DFT results

r2SCAN+rVV10 run on BaRhIn (P2₁/c) finished: crystal density = 6.88 g cm⁻³, E_compound − E_competing phases = 14 meV/atom, E_coh per atom = 4.05 eV atom⁻¹, density of states at the Fermi level = 0.50 per eV per atom
r²SCAN run on Zr₁₅Ni₁₆Sn₁₄Sb₂ (Cm) finished: crystal density = 7.69 g cm⁻³, E_compound − E_competing phases = 40 meV/atom, E_coh per atom = 5.18 eV atom⁻¹, density of states at the Fermi level = 0.26 per eV per atom
r²SCAN run on W5Si3 (I4/mcm) finished: crystal density = 14.58 g cm⁻³, E_compound − E_competing phases = 20 meV/atom, E_coh per atom = 6.89 eV atom⁻¹, density of states at the Fermi level = 0.46 per eV per atom [observed: density = 14.4 g/cm³ (298 K)]
r2SCAN+D4 run on LaC₇ (C2/m) finished: crystal density = 4.17 g cm⁻³, E_compound − E_competing phases = 10 meV/atom, density of states at the Fermi level = 0.22 per eV per atom
r²SCAN run on Zr₇W₁₆SbO₆₄ (R3) finished: crystal density = 5.06 g cm⁻³, E_compound − E_competing phases = 56 meV/atom, E_coh per atom = 6.57 eV atom⁻¹
r2SCAN+rVV10 run on InGaAs₂ (Pna2₁) finished: crystal density = 5.52 g cm⁻³, E_compound − E_competing phases = 16 meV/atom, E_coh per atom = 3.33 eV atom⁻¹
r2SCAN+rVV10 run on RaSn₁₂Te₁₃ (R3̄) finished: crystal density = 6.41 g cm⁻³, E_compound − E_competing phases = 26 meV/atom, E_coh per atom = 3.30 eV atom⁻¹
r²SCAN run on α-AgVO₃ finished: crystal density = 4.76 g cm⁻³, E_compound − E_competing phases = 6 meV/atom, E_coh per atom = 5.06 eV atom⁻¹ [observed: AgVO3 (orthorhombic): density = 5200 kg/m³]